When a nanosheet of PbSnAs₂ is calculated with rSCAN, the calculated lowest direct band-gap energy E_dir is 1.139 eV.

We ran DFT (PBEsol) on monoclinic SnSi₄C (Cm, no. 8) (-0.75% biaxial strain in the (010) plane) (remark: doubtful) and found that its average DOS within approximately ±0.4 eV of the Fermi level is 0.115 states/eV per atom.